Simulation summary

Calculations on ZnSb₂O₆ (P3̄1m) with r2SCAN shifted to the HSE06 gap yield a refractive index perpendicular to the c axis at 589 nm of 2.00 and a nc(589 nm) of 1.93.
Calculations on PtCs₂TeSe (Imm2) with r2SCAN+rVV10 shifted to the HSE06 gap yield a na(589 nm) of 3.18, a refractive index along the b axis at 589 nm of 2.24 and a nc(589 nm) of 2.67.
Calculations on C₂₀H₁₉F (P1̄) with r2SCAN+rVV10 shifted to the HSE06 gap yield a n at 589 nm along the indicatrix axis 43° from the crystallographic c axis of 1.62, a n (λ = 589 nm, E at 28° to b) of 1.94 and a refractive index at 589 nm in a direction 19° from the a axis of 2.00.
Calculations on MnRb₃O₃ (P2₁/c) with r2SCAN+U shifted to the HSE06 gap yield a refractive index at 589 nm in a direction 40° from the a axis of 1.74, a refractive index along the b axis at 589 nm of 1.87 and a n at 589 nm along the indicatrix axis 49° from the crystallographic c axis of 1.91.
Calculations on PdS₂O₅ (Cmcm) with r2SCAN+rVV10 shifted to the HSE06 gap yield a na(589 nm) of 1.94, a refractive index along the b axis at 589 nm of 2.08 and a nc(589 nm) of 2.05.
With r2SCAN+rVV10 shifted to the HSE06 gap, we obtain for CsKNbSeS2 (P-1) a refractive index at 589 nm in a direction 3° from the a axis of 2.16, a n (λ = 589 nm, E at 42° to b) of 2.34 and a n at 589 nm along the indicatrix axis 39° from the crystallographic c axis of 2.46.
With r2SCAN+rVV10 shifted to the HSE06 gap, we obtain for UAgSe₃ (R3̄) a refractive index perpendicular to the c axis at 589 nm of 3.66 and a nc(589 nm) of 3.36.
Calculations on NaLiPtO3 (P21/m) with r2SCAN shifted to the HSE06 gap yield a refractive index at 589 nm in a direction 24° from the a axis of 2.03, a n at 589 nm along the indicatrix axis 33° from the crystallographic c axis of 2.26 and a refractive index along the b axis at 589 nm of 2.36.
Calculations on Tl2CeO2F2 (I4/mmm) with r2SCAN shifted to the HSE06 gap yield a refractive index perpendicular to the c axis at 589 nm of 2.15 and a nc(589 nm) of 1.99.
Calculations on CsCuInCl6 (C2) with r2SCAN+rVV10 shifted to the HSE06 gap yield a refractive index at 589 nm in a direction 42° from the a axis of 1.65, a n at 589 nm along the indicatrix axis 47° from the crystallographic c axis of 1.74 and a refractive index along the b axis at 589 nm of 1.76.
With r2SCAN+U shifted to the HSE06 gap, we obtain for V₄MgO₁₀ (P1̄) a n (λ = 589 nm, E at 21° to b) of 1.99, a n at 589 nm along the indicatrix axis 38° from the crystallographic c axis of 2.09 and a n at 589 nm along the indicatrix axis 53° from the crystallographic c axis of 2.23.
Calculations on Hf3Ni4Bi2Sb2 (I-42m) with r2SCAN shifted to the HSE06 gap yield a refractive index perpendicular to the c axis at 589 nm of 5.46 and a nc(589 nm) of 5.48.
Experiment gives SiC (phase not stated) a refractive index of 2.6296 (at 656.3 nm, in the basal plane, uniaxial polytype, not named) and a refractive index of 2.6696 (at 656.3 nm, along c, uniaxial polytype, not named). Calculations on 24R-SiC (R3m) with r2SCAN shifted to the HSE06 gap yield a refractive index perpendicular to the c axis at 589 nm of 2.56 and a nc(589 nm) of 2.59.
With r2SCAN+U shifted to the HSE06 gap, we obtain for pyroxmangite (MnSiO₃) a refractive index at 589 nm in a direction 26° from the a axis of 1.72, a n (λ = 589 nm, E at 42° to b) of 1.73 and a n (λ = 589 nm, E at 48° to b) of 1.74.
With r2SCAN+rVV10 shifted to the HSE06 gap, we obtain for UTl₂RbSe₄ (P2/m) a RI (λ = 589 nm, ⊥ ab plane) of 2.84, a refractive index along the b axis at 589 nm of 3.15 and a na(589 nm) of 3.37.
With r2SCAN shifted to the HSE06 gap+SOC, we obtain for PaSrO₂N (I4/mcm) a refractive index perpendicular to the c axis at 589 nm of 2.09 and a nc(589 nm) of 2.42.
Calculations on TiNpKO₅ (C2/c) with r2SCAN shifted to the HSE06 gap yield a refractive index at 589 nm in a direction 14° from the a axis of 1.93, a refractive index along the b axis at 589 nm of 2.01 and a n at 589 nm along the indicatrix axis 11° from the crystallographic c axis of 2.11.
With r2SCAN shifted to the HSE06 gap, we obtain for Bi4FeS7 (C2/m) a n at 589 nm along the indicatrix axis 26° from the crystallographic c axis of 3.39, a refractive index at 589 nm in a direction 12° from the a axis of 3.78 and a refractive index along the b axis at 589 nm of 4.19.
Calculations on Ag₃AsF₆Cl₂ (C2/m) with r2SCAN shifted to the HSE06 gap yield a refractive index at 589 nm in a direction 41° from the a axis of 1.69, a refractive index along the b axis at 589 nm of 1.73 and a n at 589 nm along the indicatrix axis 46° from the crystallographic c axis of 1.77.
With r2SCAN+rVV10 shifted to the HSE06 gap, we obtain for C₁₆H₁₃NO₅S₂Se (P2₁) a refractive index at 589 nm in a direction 26° from the a axis of 1.80, a refractive index along the b axis at 589 nm of 2.00 and a n at 589 nm along the indicatrix axis 30° from the crystallographic c axis of 2.01.
Calculations on C₁₀H₁₅N₃O₂ (P2/c) with r2SCAN+rVV10 shifted to the HSE06 gap yield a refractive index at 589 nm in a direction 48° from the a axis of 1.54, a refractive index along the b axis at 589 nm of 2.03 and a n at 589 nm along the indicatrix axis 34° from the crystallographic c axis of 2.40.
With r2SCAN shifted to the HSE06 gap+SOC, we obtain for NpBa₂NaO₆ (C2/m) a refractive index along the b axis at 589 nm of 2.02, a refractive index at 589 nm in a direction 53° from the a axis of 2.03 and a n at 589 nm along the indicatrix axis 17° from the crystallographic c axis of 2.05.
With r2SCAN shifted to the HSE06 gap, we obtain for LiNa₃TeO₅ (P1̄) a refractive index at 589 nm in a direction 6° from the a axis of 1.69, a n at 589 nm along the indicatrix axis 46° from the crystallographic c axis of 1.72 and a n (λ = 589 nm, E at 49° to b) of 1.74.
With r2SCAN shifted to the HSE06 gap, we obtain for FeCa₆N₅ (P6₃/mcm) a refractive index perpendicular to the c axis at 589 nm of 2.06 and a nc(589 nm) of 2.38.
Calculations on TiNpI₆ (P3̄1m) with r2SCAN+U+rVV10 shifted to the HSE06 gap yield a refractive index perpendicular to the c axis at 589 nm of 2.25 and a nc(589 nm) of 2.84.
Calculations on DyCaKCl₆ (P3̄1c) with r2SCAN+rVV10 shifted to the HSE06 gap yield a refractive index perpendicular to the c axis at 589 nm of 1.67 and a nc(589 nm) of 1.65.
With r2SCAN shifted to the HSE06 gap, we obtain for Sr₆CaHfB₆O₁₈ (R3̄) a refractive index perpendicular to the c axis at 589 nm of 1.73 and a nc(589 nm) of 1.74.
Calculations on C₂₆H₂₀N₂S₆ (P1̄) with r2SCAN+rVV10 shifted to the HSE06 gap yield a n at 589 nm along the indicatrix axis 29° from the crystallographic c axis of 1.73, a n (λ = 589 nm, E at 28° to b) of 1.50 and a refractive index at 589 nm in a direction 24° from the a axis of 2.44.
With r2SCAN+rVV10 shifted to the HSE06 gap, we obtain for CH₆ClNO (Pbcm) a na(589 nm) of 1.57, a refractive index along the b axis at 589 nm of 1.60 and a nc(589 nm) of 1.59.
Calculations on RbCl₂F₇ (P1̄) with r2SCAN shifted to the HSE06 gap yield a refractive index at 589 nm for light polarized nearly perpendicular to the ab plane of 1.48, a refractive index at 589 nm in a direction 33° from the a axis of 1.71 and a n (λ = 589 nm, E at 26° to b) of 1.82.
Calculations on AlCdNaF₆ (Pnma) with r2SCAN shifted to the HSE06 gap yield a na(589 nm) of 1.43, a refractive index along the b axis at 589 nm of 1.43 and a nc(589 nm) of 1.42.
Calculations on TiCu₃CsSe₄ (P2₁/m) with r2SCAN+rVV10 shifted to the HSE06 gap yield a refractive index at 589 nm for light polarized nearly perpendicular to the ab plane of 2.73, a refractive index along the b axis at 589 nm of 2.89 and a refractive index at 589 nm in a direction 5° from the a axis of 3.18.